Calculated properties

With HISS + transition-state theory with a kT/h prefactor, we obtain for a Si dangling bond (backed by two Si and one Ge, a centre of the Pb family) near the interface of SiO2 on Si0.75Ge0.25(001) strained to Si (0.9 Å into the Si0.75Ge0.25 from interface 1, total charge 0, reaction: Si-F + H2O → Si-OH + HF) (remark: one path at one site in one model; not checked against measurements) a log10(k_reverse [s⁻¹]) at 125 °C, incl. ZPE of 0.5 and a log10(k_reverse [s⁻¹]) at 400 °C, incl. ZPE of 5.8.

Calculations on a Si dangling bond (backed by three O) near the interface of SiO2 on Si(001) (model 3) (3.6 Å into the amorphous SiO2 from interface 2, total charge 0, reaction: Si-H + NH3 → Si-NH2 + H2) with HSE06 + transition-state theory with a kT/h prefactor (remark: one path at one site in one model; an end point may not be fully relaxed; the products have a lower arrangement; not checked against measurements) yield a log10(k_reverse [s⁻¹]) at 125 °C, incl. ZPE of -8.0 and a log10(k_reverse [s⁻¹]) at 400 °C, incl. ZPE of 0.8.

Calculations on near-interface O vacancy in Al2SiO5/GaN(0001) (0.8 Å into the amorphous Al2SiO5 from interface 1, the Ga face, (0001), of GaN against Al2SiO5, total charge 0, reaction: the O vacancy + H2 → 2 H on its cations) with r²SCAN+rVV10 + transition-state theory with a kT/h prefactor (remark: one path at one site in one model; not checked against measurements) yield a log10(k_reverse [s⁻¹]) at 125 °C, incl. ZPE of -1.0 and a log10(k_reverse [s⁻¹]) at 400 °C, incl. ZPE of 4.9.

With RPBE + transition-state theory with a kT/h prefactor, we obtain for the dangling orbital on indium coordinated by two P and one O in the vicinity of the interface that Al2O3 forms with the In-terminated (001) surface of InP (0.4 Å into the InP from interface 2, the lower cation-terminated (001) face of InP against Al2O3, total charge 0, reaction: In-H → H in one of that atom's back bonds) (remark: one path at one site in one model; the bonds that change differ from those named; the products have a lower arrangement; not checked against measurements) a log10(k_reverse [s⁻¹]) at 125 °C, incl. ZPE of 2.1 and a log10(k_reverse [s⁻¹]) at 400 °C, incl. ZPE of 6.7.

With HSE06 + transition-state theory with a kT/h prefactor, we obtain for an O vacancy close to the interface between Al2O3 and 4H-SiC(0001) (5.4 Å into the amorphous Al2O3 from interface 1, the Si face, (0001), of 4H-SiC against Al2O3, total charge +1, reaction: H in the O vacancy → the vacancy + H on a nearby anion) (remark: one path at one site in one model; the products have a lower arrangement; not checked against measurements) a log10(k_reverse [s⁻¹]) at 125 °C, incl. ZPE of -2.6 and a log10(k_reverse [s⁻¹]) at 400 °C, incl. ZPE of 4.0.

Calculations on a-Hf0.5Zr0.5O2/a-SiO2 interface with a nearby oxygen vacancy (5.4 Å into the amorphous SiO2 from interface 1, total charge 0, reaction: Si-Si + H2 → Si-H + H-Si) with RPBE + transition-state theory with a kT/h prefactor (remark: one path at one site in one model; the products have a lower arrangement; not checked against measurements) yield a log10(k_reverse [s⁻¹]) at 125 °C, incl. ZPE of -10.2 and a log10(k_reverse [s⁻¹]) at 400 °C, incl. ZPE of -0.5.

Calculations on a Si dangling bond (backed by two Si and one Ge, a centre of the Pb family) near the interface of SiO2/Si0.5Ge0.5(001) strained to Si (0.9 Å into the Si0.5Ge0.5 from interface 1, total charge 0, reaction: Si-H + H2O → Si-OH + H2) with HISS + transition-state theory with a kT/h prefactor (remark: one path at one site in one model; not checked against measurements) yield a log10(k_reverse [s⁻¹]) at 125 °C, incl. ZPE of -12.4 and a log10(k_reverse [s⁻¹]) at 400 °C, incl. ZPE of -1.8.

Calculations on an O vacancy near the interface of SiO2 on the polar faces of 4H-SiC (3.5 Å into the amorphous SiO2 from interface 1, the Si face, (0001), of 4H-SiC against SiO2, total charge 0, reaction: Si-Si + a free H atom → Si• + H-Si, or a bridge of H) with RPBE + transition-state theory with a kT/h prefactor (remark: one path at one site in one model; the products have a lower arrangement; not checked against measurements) yield a log10(k_reverse [s⁻¹]) at 125 °C, incl. ZPE of -8.7 and a log10(k_reverse [s⁻¹]) at 400 °C, incl. ZPE of 0.4.